DFT results

Task: estimate the SevenNet-0 (machine-learned potential) result for orthorhombic NiCo$_2$Ti$_3$Si$_3$ in Amm2.
Answer: E$_{form}$ -0.85 eV atom⁻¹

Task: estimate the PBE+D3(BJ) result for beta-GaS.
Answer: E$_{form}$ -0.72 eV atom⁻¹
In the lab, it shows a formation enthalpy of -50 kcal/mol (298 K).

Q: What does DFT-PBEsol give for AlZrNi2In in Cmmm?
A: The E$_{form}$ is -0.38 eV atom⁻¹.

Task: estimate the PBE+D3 result for monoclinic AlGa$_3$In$_2$P$_6$ in C2 (remark: doubtful: it includes the strain energy of another functional's geometry).
Answer: E$_{form}$ -0.40 eV atom⁻¹

Q: What does DFT-PBEsol give for rhombohedral AlLaO$_3$ in R-3c (remark: doubtful: it includes the strain energy of another functional's geometry)?
A: The E$_{form}$ is -3.50 eV atom⁻¹.
Measurements on AlLaO3 (R-3c) find a formation enthalpy of -1801.6 kJ/mol (perovskite, 298 K).

Task: estimate the DFT (LDA) result for Pb3Sn2GeP6 in P31m.
Answer: E$_{form}$ 0.10 eV atom⁻¹

Task: estimate the DFT-PBEsol result for monoclinic ordered In$_{0.2}$Ga$_{0.8}$Sb in Cm.
Answer: E$_{form}$ -0.12 eV atom⁻¹

Q: What does DFT-r2SCAN give for ZnSiPAs in Cc?
A: The E$_{form}$ is -0.34 eV atom⁻¹.

Q: What does DFT-r2SCAN give for tetragonal Nb$_4$SiCN$_2$ in I4/mmm?
A: The E$_{form}$ is -0.48 eV atom⁻¹.

Task: estimate the DFT-PBE result for monoclinic ordered Hf$_{0.5}$Zr$_{0.5}$O$_2$ in P2$_1$/m.
Answer: E$_{form}$ -3.41 eV atom⁻¹

Task: estimate the PET-OMat-S (machine-learned potential) result for orthorhombic ordered InP$_{0.25}$As$_{0.5}$Sb$_{0.25}$ in Cmmm.
Answer: E$_{form}$ 0.00 eV atom⁻¹

Task: estimate the DFT (LDA) result for orthorhombic GeSe.
Answer: E$_{form}$ -0.23 eV atom⁻¹
Measurements on GeSe (Pnma) find a formation enthalpy of -50.3 kJ/mol (298.15 K).

Q: What does DFT-PBE give for SnSe2O6 in P21/c (remark: doubtful: it includes the strain energy of another functional's geometry)?
A: The E$_{form}$ is -0.99 eV atom⁻¹.

Q: What does PBE+D3(BJ) give for an isolated sheet of monoclinic ordered W$_{0.5}$Mo$_{0.5}$SSe in Cm (1L)?
A: The E$_{form}$ is -0.70 eV atom⁻¹.

Q: What does r2SCAN+D3(BJ) give for rhombohedral Sb$_2$SeTe$_2$ in R3m (remark: doubtful: it includes the strain energy of another functional's geometry)?
A: The E$_{form}$ is -0.16 eV atom⁻¹.

Task: estimate the PET-OMAD-S+D3(BJ) (machine-learned potential) result for a sheet of InGaS2 in R3m (1 layer).
Answer: E$_{form}$ -0.54 eV atom⁻¹